DFT results

Task: estimate the HSE06 on r2SCAN+rVV10 geometries result for zinc blende Ga₀.₇₅Sc₀.₂₅N doped with 33.3% Al on the cation sites (cell and ions relaxed to zero stress, single Ga₂₀Al₁₆Sc₁₂N₄₈ SQS cell) (remark: this method missed its lab check).
Answer: computed VBM–CBM gap (counting any defect levels) 4.11 eV